Q: What does TASK on r²SCAN geometries give for ZnO (space group P63mc) doped with 1.2×10²¹ cm⁻³ Zr (2.78% of the Zn sublattice) (periodic array of neutral dopants, at the undoped r2SCAN lattice, no spin-orbit coupling) (remark: not checked against measurements)?
A: The cell volume times rms matrix element of the dopant potential between conduction states separated by 0.60 Å⁻¹ and lying 1.05 eV from the band edge is 29 eV Å³.

Q: What does TASK on r²SCAN geometries give for R3m InGaZnO4 with 11.1% of the Zn atoms replaced by Ti (1.4×10²¹ cm⁻³) (crystal with Ga and Zn in separate layers, periodic array of neutral dopants, at the undoped r2SCAN lattice, no spin-orbit coupling) (remark: not checked against measurements)?
A: The cell volume times rms matrix element of the dopant potential between conduction states separated by 0.73 Å⁻¹ and lying 1.51 eV from the band edge is 21 eV Å³.

Task: estimate the HSE06 on r²SCAN geometries result for β-Ga2O3 (C2/m) with substitutional Y_Ga at a concentration of 1.6×10²¹ cm⁻³ (4.17% of Ga sites) (periodic array of neutral dopants, site beside 6 O, at the undoped r2SCAN lattice, site symmetry m, no spin-orbit coupling) (remark: not checked against measurements).
Answer: cell volume times rms matrix element of the dopant potential between conduction states separated by 0.67 Å⁻¹ and lying 1.21 eV from the band edge 43 eV Å³

Task: estimate the HSE06 on r²SCAN geometries result for the P42/mnm phase of SnO2 containing 1.1×10²¹ selenium atoms per cm³ in place of 2.08% of its oxygen atoms (periodic array of neutral dopants, at the undoped r2SCAN lattice, site symmetry m, no spin-orbit coupling) (remark: not checked against measurements; another form is close in energy, and other methods may prefer it).
Answer: cell volume times rms matrix element of the dopant potential between conduction states separated by 0.65 Å⁻¹ and lying 1.50 eV from the band edge 45 eV Å³

Q: What does LAK on r²SCAN geometries give for Si-substituted R3m InGaZnO4 (Ga-site fraction 6.25%, dopant density 7.7×10²⁰ cm⁻³) (crystal with Ga and Zn in separate layers, periodic array of neutral dopants, at the undoped r2SCAN lattice, no spin-orbit coupling) (remark: not checked against measurements)?
A: The cell volume times rms matrix element of the dopant potential between conduction states separated by 0.60 Å⁻¹ and lying 1.09 eV from the band edge is 8 eV Å³.

Q: What does TASK on r²SCAN geometries give for ZnO (space group P63mc) doped with 1.2×10²¹ cm⁻³ Se (2.78% of the O sublattice) (periodic array of neutral dopants, at the undoped r2SCAN lattice, no spin-orbit coupling) (remark: not checked against measurements)?
A: The cell volume times rms matrix element of the dopant potential between conduction states separated by 0.60 Å⁻¹ and lying 1.05 eV from the band edge is 51 eV Å³.

Q: What does TASK on r²SCAN geometries give for P-doped SiGe (F-43m, 7.3×10²⁰ cm⁻³, 3.12% of Ge sites substituted) (ordered alloy, periodic array of neutral dopants, at the undoped r2SCAN lattice, no spin-orbit coupling) (remark: not checked against measurements)?
A: The cell volume times rms matrix element of the dopant potential between conduction states separated by 0.57 Å⁻¹ and lying 0.04 eV from the band edge is 9 eV Å³.

Task: estimate the HSE06 on r²SCAN geometries result for R3m InGaZnO4 with 2.78% of the O atoms replaced by F (1.4×10²¹ cm⁻³) (crystal with Ga and Zn in separate layers, periodic array of neutral dopants, site beside 1 Ga and 3 Zn, at the undoped r2SCAN lattice, site symmetry m, no spin-orbit coupling) (remark: not checked against measurements; another form is close in energy, and other methods may prefer it).
Answer: cell volume times rms matrix element of the dopant potential between conduction states separated by 0.73 Å⁻¹ and lying 1.51 eV from the band edge 14 eV Å³